Computed values

| formula | case | functional | remark | NQCC C_Q for ¹⁷O [MHz] |
|---|---|---|---|---|
| InGaZnO4 (amorphous, low density, 4.75 g/cm³) | O atom (bonded to 3 In; 3.32 Å from the defect) at interstitial H (charge -1; as H on metal; nearest metals Ga at 1.6 Å, In at 2.9 Å, Zn at 2.9 Å, In at 3.1 Å and Zn at 3.1 Å) | HSE06 on r2SCAN geometries | such values missed their lab check; a learned potential made the glass; the structure isn't a minimum in HSE06; usually not the lowest form at this charge; includes a lasting rearrangement of the glass | 3.12 |